{"compound": "InGa2As3", "space_group": "Imm2", "system": "+1.5% uniaxial strain along [001]", "method": "GFN1-xTB (tight binding)", "energy difference ΔE with respect to the unstrained lattice [meV/atom]": 0.899, "uniaxial stress (tension positive) [GPa]": 0.765}
{"compound": "In6NP3Sb2", "space_group": "No. 156", "system": "uniaxially strained by -1.6% along [1-100]", "method": "DFT (PBE)", "energy difference ΔE with respect to the unstrained lattice [meV/atom]": 1.231, "uniaxial stress (tension positive) [GPa]": -0.891}
{"compound": "InGaAl2Se6", "space_group": "R3", "system": "+1% uniaxial strain along [11-20]", "method": "DFT (PBEsol)", "energy difference ΔE with respect to the unstrained lattice [meV/atom]": 0.540, "uniaxial stress (tension positive) [GPa]": 0.866}
{"compound": "In4Ga4Se6TeS", "space_group": "Amm2", "system": "+2% uniaxial strain along [010]", "method": "PET-OMAD-S (machine-learned potential)", "energy difference ΔE with respect to the unstrained lattice [meV/atom]": 0.973, "uniaxial stress (tension positive) [GPa]": 0.650}